rVV10 predicts that trigonal WTiS2Te2 in P3m1 (remark: doubtful: it includes the strain energy of another functional's geometry) has a formation energy of -0.60 eV per atom.